{"formula": "Mg3AlN3", "sg": "R3m", "xc": "r²SCAN", "formation energy per atom [eV atom⁻¹]": -1.05}
{"formula": "LuAlO3", "sg": "Ia-3", "xc": "r²SCAN", "formation energy per atom [eV atom⁻¹]": -3.57}
{"formula": "LaTiO2N", "sg": "I212121", "xc": "r²SCAN", "formation energy per atom [eV atom⁻¹]": -2.99}
{"formula": "NaCuO2", "sg": "Pnma", "xc": "r2SCAN+U", "formation energy per atom [eV atom⁻¹]": -1.13}
{"formula": "Sr3Sc2Si3O12", "sg": "Ia-3d", "xc": "r2SCAN0", "formation energy per atom [eV atom⁻¹]": -3.48}
{"formula": "monoclinic Sc2O3", "experiment": "Sc2O3 (Ia-3): formation enthalpy = -1906.7 kJ/mol (298 K)", "xc": "r²SCAN", "formation energy per atom [eV atom⁻¹]": -3.79}
{"formula": "TaV3O10", "sg": "P1", "xc": "r2SCAN+U", "formation energy per atom [eV atom⁻¹]": -2.48}
{"formula": "Co3AlO6", "sg": "Pc", "xc": "r²SCAN", "formation energy per atom [eV atom⁻¹]": -1.81}
{"formula": "Li2Pd2H3", "sg": "Cmmm", "xc": "r²SCAN", "formation energy per atom [eV atom⁻¹]": -0.39}
{"formula": "Na4Bi3", "sg": "Pmmm", "xc": "vdW-DF3-opt2", "formation energy per atom [eV atom⁻¹]": -0.33}
{"formula": "InTaCl3", "sg": "R-3", "xc": "r²SCAN", "formation energy per atom [eV atom⁻¹]": -1.24}
{"formula": "Nb2Cu", "sg": "P4/nmm", "xc": "r²SCAN", "formation energy per atom [eV atom⁻¹]": 0.05}